Simulation summary

Task: estimate the r2SCAN result for orthorhombic Rb2SnPo2 (space group Ibam, no. 72).
Answer: calculated band gap 1.10 eV

Task: estimate the rVV10 result for C (space group R-3m) (-1% uniaxial strain along [0001]).
Answer: calculated band gap 0.00 eV
Experimentally, unstrained C (diamond, Fd-3m) has a band gap of 5.4 eV (298 K).

Q: What does r2SCAN give for orthorhombic mercury zinc oxide Hg2ZnO3 (space group Cmc21, no. 36)?
A: The calculated band gap is 0.00 eV.

Task: estimate the OFR2 result for tetragonal SrCuSCl (space group P4/nmm, no. 129).
Answer: calculated band gap 0.98 eV